First-principles data

nickel [Fm-3m], bound vacancy–chlorine pair, ferromagnetic state / PBEsol on rescaled RPBE geometries (remark: not checked against measurements) / common logarithm of the vacancy content per matrix atom that puts half of the Cl in Cl–vacancy complexes at 100 °C: -54.6 / common logarithm of the vacancy content per matrix atom that puts half of the Cl in Cl–vacancy complexes at 400 °C: -31.3 / common logarithm of the vacancy content per matrix atom that puts half of the Cl in Cl–vacancy complexes at 800 °C: -20.5
ruthenium monosilicide [Pm-3m], Cl at a vacancy trap on the Si sublattice / r²SCAN (remark: not checked against measurements; the small cell strains the interstitial, raising its energy) / common logarithm of the vacancy content per matrix atom that puts half of the Cl in Cl–vacancy complexes at 100 °C: -66.7 / common logarithm of the vacancy content per matrix atom that puts half of the Cl in Cl–vacancy complexes at 400 °C: -37.1 / common logarithm of the vacancy content per matrix atom that puts half of the Cl in Cl–vacancy complexes at 800 °C: -23.4
Ta2N [P-31m], Cl trapped at a vacancy of N, the lowest of the inequivalent N sites / RPBE on rescaled r2SCAN geometries (remark: not checked against measurements; the lowest interstitial has a host atom off its site, which may take a high barrier to reach) / common logarithm of the vacancy content per matrix atom that puts half of the Cl in Cl–vacancy complexes at 100 °C: -31.5 / common logarithm of the vacancy content per matrix atom that puts half of the Cl in Cl–vacancy complexes at 400 °C: -17.6 / common logarithm of the vacancy content per matrix atom that puts half of the Cl in Cl–vacancy complexes at 800 °C: -11.1
purple plague [Fm-3m], Cl at a vacancy trap on the Al sublattice / PBEsol on rescaled r2SCAN geometries (remark: not checked against measurements) / common logarithm of the vacancy content per matrix atom that puts half of the Cl in Cl–vacancy complexes at 100 °C: -31.6 / common logarithm of the vacancy content per matrix atom that puts half of the Cl in Cl–vacancy complexes at 400 °C: -17.3 / common logarithm of the vacancy content per matrix atom that puts half of the Cl in Cl–vacancy complexes at 800 °C: -10.6